compound; symmetry; system; measured; theory; remark; result
monoclinic Sc₄SiTe₃; P2/c; -; -; phonons alone in r²SCAN, at 300 K; -; electron λ_mfp (300 K, r2SCAN) 7.5 nm
monoclinic Zr₂Se₂S; C2/m; -; -; DFT (r2SCAN); -; "rigidity modulus 44 GPa; modulus of elasticity 111 GPa"
monoclinic FeCsF₃; C2/c; -; FeCsF3 (6H hexagonal perovskite, P63/mmc): saturation moment per atom 0.262 μB (4.2 K); r²SCAN+U; -; "maximum local magnetic moment 3.46 μB; μ_0M 0.19 T; lowest energy among non-FM spin configurations, referenced to FM -18 meV per magnetic atom"
orthorhombic Al₂Mn₃B₂ (150); Cmmm; -; -; DFT (r2SCAN); -; surface energy per unit area 2.2 J m⁻²
cubic MgTe; F4̄3m; -; -; phonons at Γ and the response to a field (r²SCAN+rVV10); -; "static dielectric constant ε_s (AMSET input) 7.2; effective polar phonon energy 36 meV"
orthorhombic AlCo₂Nd₂; Immm; -; -; DFT-PBEsol; 4f moments left out; net spin moment 0.0 Bohr magnetons per atom
TbPd2Si2; I4/mmm; -; -; RPBE; -; H adsorption energy (RPBE) -0.25 eV
chalcopyrite LiInTe2; I-42d; temperature: 300, mass of: Li, mass: 23.0; -; Boltzmann equation in r²SCAN, with Li's mass set to 23; -; "share of κ_lat due to interband phonon tunnelling at 300 K (r2SCAN, Boltzmann equation, mass substitution on one element) 1.78 %; 4-phonon to total scattering rate ratio τ_4ph⁻¹/τ_tot⁻¹ for heat-carrying modes with one element's mass rescaled (phonon BTE, r2SCAN, 300 K) 24.3 %; mean free path above which phonons carry half of the heat at 300 K (Boltzmann transport equation, r²SCAN, altered mass for one element) 122.5 nm; lattice thermal conductivity along the a axis at 300 K from the Boltzmann transport equation in r2SCAN with the atomic mass of one element changed 4.03 W/(m·K); phonon thermal conductivity along the b axis at T = 300 K from r²SCAN Boltzmann transport calculations with the mass of one atomic species modified 4.03 W/(m·K); r²SCAN Boltzmann transport lattice thermal conductivity κ_lat along c at 300 K with an artificial mass for one element 5.72 W/(m·K)"
cubic BaB₆; Pm3̄m; -; density 4.25 g/cm³ (X-ray density); r²SCAN+rVV10; -; "calculated density 4.34 g/cm^3; decomposition energy (negative if stable) -515 meV/atom; crystal binding energy relative to isolated atoms 6.23 eV atom⁻¹; electronic density of states at the Fermi level N(E_F) 0.01 per eV per atom"
hexagonal InPtY; P6̄2m; -; -; Ziman's formula (on r²SCAN's electron-phonon coupling, with PBEsol's spin-orbit correction); -; relative increase in electron-phonon resistivity with temperature at 300 K in r²SCAN (spin-orbit correction included, if any) 0.349 % per K
Lu2O3; Ia-3; (111) surface; -; DFT (r2SCAN); -; valence band maximum below the vacuum level 5.7 eV
tetragonal Co₂BaSi₂; I4/mmm; -; -; DFT (r2SCAN); -; frequency increase Δω of the highest Raman mode on a linear contraction of 1% 11.0 cm-1
monoclinic ZnFe₂Sb₂O₁₀H₂; P2₁/c; -; -; r²SCAN+U; -; "maximum local magnetic moment 3.97 μB; μ_0M 0.00 T; lowest energy among non-FM spin configurations, referenced to FM -45 meV per magnetic atom"
orthorhombic Al₂Se₂S; Imm2; -; -; DFT (r2SCAN); -; "rigidity modulus 22 GPa; modulus of elasticity 54 GPa"
orthorhombic Os₃Co; Pmmm; -; -; DFT (r2SCAN); -; net spin moment 0.1 Bohr magnetons per atom
tetragonal PdSmSb₂; P4/nmm; -; -; Meep, on r²SCAN; -; "extinction ratio of the wire grid at 365 nm 25.2 dB; 365 nm transmittance as a wire-grid polarizer 65 %"